Computed values

* Mo3Si (No. 223), diffusion of interstitial He, at the highest-energy saddle point for 3D diffusion, He coordinated by 3 Mo and 1 Si: r2SCAN meta-GGA lower He vibrational frequency ħω normal to the jump path in a rigid host lattice 74 meV, upper local-mode energy ħω_⊥ of helium transverse to the path (frozen host) 90 meV
* Co (P63/mmc), interstitial He, ferromagnetic, another low site, He next to 4 Co, 1.39 Å from the nearest ideal Co site: RPBE He LVM energy (lowest of 3 modes, fixed host) 51 meV, energy quantum of the second-highest of the three localised helium vibrations with the host held fixed 51 meV, highest vibrational mode energy ħω of He (host atoms fixed) 73 meV
* CoSi2 (No. 225), diffusion of interstitial He, via kick-out of Co by He, at the rate-limiting saddle point for 3D diffusion, He coordinated by 8 Si and 6 Co, host Co off-lattice: r2SCAN meta-GGA He LVM energy (lowest of 3 modes, fixed host) 78 meV, energy quantum of the second-highest of the three localised helium vibrations with the host held fixed 88 meV, highest vibrational mode energy ħω of He (host atoms fixed) 90 meV